B3LYP run on In2Ga2AlAs2Sb3 (Cm) finished: Ga4AlAs2Sb3–In4AlAs2Sb3 mixing energy (Cm endmembers as reference) = 5.163 meV atom⁻¹